First-principles data

1. Ho3AsS6 (R3): HSE06 hybrid DFT (remark: 4f levels left out) calculated energy band gap 2.56 eV
2. MgPd4Be3 (P4/mmm): r2SCAN meta-GGA compression modulus 157 GPa
3. TiVO4 (P21): r²SCAN+rVV10 calculated min. direct gap 0.42 eV
4. Zr2VI6 (R-3m): r²SCAN+rVV10 net magnetization 0.00 μ_B/atom
5. La2PdH4O2 (Cmce): r2SCAN meta-GGA V/N 12.5 Å^3/atom
6. Cs2NiAs2 (P4/mmm): r2SCAN meta-GGA net magnetization 0.10 μ_B/atom
7. ScRuB2 (Pnma): r2SCAN meta-GGA V/N 11.2 Å^3/atom
8. HgBO2 (P21/c): r²SCAN+rVV10 V/N 13.5 Å^3/atom
9. Sr2ZnN2 (I4/mmm): r²SCAN+rVV10 compression modulus 75 GPa
10. Sr3Cd2Zn4Ga6 (I4/mmm): r2SCAN meta-GGA calculated energy band gap 0.00 eV
11. ScPtB2 (Pnma): r2SCAN meta-GGA net magnetization 0.00 μ_B/atom
12. K2Pb2S3 (I213): HSE06 hybrid DFT calculated min. direct gap 2.27 eV
13. MnB2O4 (Pc), double counting: following, kelvin: 600: PBEsol+DMFT at 600 K smaller of the magnetic-ion shares of the valence and conduction band edge states in DMFT, taken as 0 when no gap exists or a wide band sets it 65 %, mean long-time local moment on manganese in dynamical mean-field theory 4.9 μB
14. RbFeTi2O6 (P2/m): r2SCAN meta-GGA density 3.97 g/cc, decomposition energy (negative if stable) 120 meV/atom, energy of cohesion 5.81 eV/atom
15. AgBS3 (Cc): r²SCANh V/N 20.1 Å^3/atom
16. PdAg2Bi3 (P63/mcm): r2SCAN meta-GGA density 10.60 g/cc, energy of cohesion 2.82 eV/atom, density of states at the Fermi level 0.37 per eV per atom